Computed values

When a (100) thin film of Tc₂P₃ (~10 Å thick, outermost P replaced by As) is calculated with HSE12, the vacuum work function is 5.07 eV.
We ran r2SCAN+SOC on a neutral vacancy on the Ir sublattice (V(Ir)) in monoclinic IrSn₄ (space group C2/m, monoclinic) (30-atom host supercell) and found that its D(E) averaged from about 0.4 eV below to about 0.4 eV above EF is 0.381 states/eV per atom.
When a neutral O vacancy (next to 3 Fe and 1 Zr) in Fe2ZrO5 (space group Cmcm) (48-atom cell, from the pure elements) is calculated with r2SCAN+rVV10 (remark: doubtful: it includes the strain energy of another functional's geometry), the formation energy E_f is 4.20 eV.
We ran DFT-r2SCAN on a B-on-Ge substitution (B(Ge)) in rutile GeO₂ (space group P4₂/mnm, tetragonal) (with 25% boron) and found that its total magnetization of the cell is 1 μ_B and its largest local spin magnetic moment μ_spin is 0.324 μ_B.
When the (001) orthorhombic Y₆Rh₅Ga surface (space group Immm, orthorhombic) (21.7 Å thick) is calculated with DFT-HSE06, the D(E) averaged from about 0.2 eV below to about 0.2 eV above EF is 0.484 states/eV per atom.
When a (100) thin film of Pd₈Au₃ (approximately 8 Å thick, {510} in cubic notation, with platinum replacing the outermost palladium) is calculated with DFT-HSE06, the D(E) averaged from about 0.2 eV below to about 0.2 eV above EF is 0.627 states/eV per atom.
When orthorhombic ordered HfVSi₀.₇₅Ge₀.₂₅ (space group Amm2, orthorhombic) is calculated with DFT-r2SCAN, the mean Si–neighbor distance (9 nearest neighbors) is 2.646 angstrom.
We ran DFT-PBEsol on the (11-20) surface of Ru2Rh2Co3 (space group R3m) (6.5 Å film) and found that its magnetic moment per atom is 0.86 μB per atom.